Simulation summary

Task: estimate the mBJ result for ordered Ga0.2Al0.8Sb (I-4m2).
Answer: hole conductivity effective mass (directional harmonic mean) 0.261 m0

Task: estimate the DFT (PBEsol) result for IrCuZnAl (I-4m2) (remark: without LO-TO splitting).
Answer: highest optical phonon frequency at Γ 303 1/cm

Q: What does DFT (LDA) give for LaMg4Si3 (P4/mmm)?
A: The mean atomic volume is 20.5 Å3/atom.

Task: estimate the BLYP result for AcK2SbTe4 (P2/m) (remark: doubtful).
Answer: hole conductivity effective mass (directional harmonic mean) 0.632 m0